Within GGA-PBEsol, the (010) Cd5S3SeTe surface in Imm2 (6.4 Å slab) is found to have a CBM depth below vacuum of 4.15 eV. Within DFT-LDA, HfPd2P2 in P-3m1 is found to have an average DOS within approximately ±0.2 eV of the Fermi level of 0.618 states/eV per atom. Rh incorporated on the Co sublattice in inverse Heusler Fe2CoSi in F-43m (site fraction 1/8) was studied in HSE, where its highest spin moment of any atom equals 3.109 Bohr magnetons. SnGe2SiSe7S in P1 was studied in LAK, where its me* equals 1.32 m0. Within GGA-PBEsol, the (100) Zr2WSi2 surface in P4/mbm (10.0 Å slab) is found to have a surface energy of 2.75 J/m^2. Within r2SCAN+SOC, a neutral Al-on-Ru antisite defect (site 2 of 3) in Ta2Ru5Al3 in P-1 (30-atom cell, chemical potentials of the pure elements) (remark: doubtful: it includes the strain energy of another functional's geometry) is found to have a ΔEf of 0.91 eV. Within DFT-LDA, Sb incorporated on the P sublattice in PH4I in P4/nmm (site fraction 1/8) (remark: doubtful: it includes the strain energy of another functional's geometry) is found to have a substitution energy E_sub of 1.74 eV. the (010) CsGaCl3 surface in P-1 (13.3 Å slab) was studied in HISS+SOC, where its calculated minimum direct band gap equals 5.574 eV.